First-principles data

crystal & symmetry & theory & result \\
\hline
AlScN2 & R3m, rhombohedral & WC & calculated smallest direct gap 3.120 eV \\
GeSi3 & P3m1, trigonal & GFN1-xTB (tight binding) & bulk modulus K 81 GPa \\